DFT results

rearranged form of amorphous Al2O3 with F, recoil ejection of F from the surface, kick along the outward normal to the F atom, which has 2 F-Al bonds to the surface and lies 1.58 Å below the highest atom, 1.11 nm² cell at 0 K, one trajectory after a recoil of 9.44 eV by r²SCAN molecular dynamics (remark: a learned potential made the glass) => kinetic energy of the F along the normal (at 5.63 fs) 8.18 eV, kinetic energy of the F along the normal (at 11.9 fs) 6.12 eV, kinetic energy of the F along the normal (at 17.93 fs) 4.61 eV, kinetic energy of the F along the normal (at 26.36 fs) 3.23 eV, kinetic energy of the F along the normal (at 36.29 fs) 2.30 eV, kinetic energy of the F along the normal (at 47.66 fs) 1.76 eV